DFT results

compound  case  theory  remark  result
[Al(NH₂OH)(H₂O)₅]³⁺(aq) ⇌ [Al(NH₂OH)(OH)(H₂O)₄]²⁺(aq) + H⁺(aq)  ligand, in any protonation state: hydroxylamine  ωB97M-V/SMD//B3LYP-D4 with no outer waters and a literature proton hydration energy  this method missed its lab check; the method's mean absolute error on like measurements is 4.1 log units  −log₁₀ K_a (T = 25 °C) -3.9; standard Gibbs free energy of reaction at 25 °C -22.3 kJ mol⁻¹
[Ru(HO₂)(H₂O)₅]²⁺(aq) ⇌ [Ru(HO₂)(OH)(H₂O)₄]⁺(aq) + H⁺(aq)  ligand, in any protonation state: peroxide  r²SCAN-D4/SMD//B3LYP-D4 with 12 explicit outer waters  the same calculation in ωB97M-V/SMD missed its lab check; the method's mean absolute error on like measurements is 2.6 log units  −log₁₀ K_a (T = 25 °C) 2.4